* gaseous BCl3(py)⁻, doublet, anion of: trichloro(pyridine)boron: ωB97X-D3(BJ) stockholder (Hirshfeld) charge on B 0.10 e, algebraically smallest Hirshfeld charge of an individual chlorine atom -0.24 e, most positive Hirshfeld charge on a single Cl atom -0.21 e, Hirshfeld charge on the pyridine ligand -0.40 e, Hirshfeld spin population on the B atom 0.02, lowest integrated spin density on a single Cl atom (Hirshfeld partitioning) 0.00
* gaseous BMe(OH)⁺, singlet, cation of: hydroxo(methyl)boron: ωB97X-D3(BJ) stockholder (Hirshfeld) charge on B 0.57 e, Hirshfeld charge of the methyl ligand 0.24 e, net Hirshfeld charge of the hydroxide ligand 0.19 e
* gaseous BCl2(OH2)⁺, singlet, cation of: aquadichloroboron: ωB97X-D3(BJ) stockholder (Hirshfeld) charge on B 0.28 e, Hirshfeld charge per Cl atom 0.08 e, Hirshfeld charge on the aqua ligand 0.55 e
* gaseous BCl2(NEt2)⁺, doublet, cation of: dichloro(diethylamino)borane: ωB97X-D3(BJ) stockholder (Hirshfeld) charge on B 0.23 e, Hirshfeld charge per Cl atom 0.05 e, total Hirshfeld charge of the N(C2H5)2 fragment 0.66 e, Hirshfeld spin population on the B atom 0.04, Hirshfeld spin population ρ$_{spin}$ of each Cl 0.03, integrated Hirshfeld spin density on the diethylamido ligand 0.90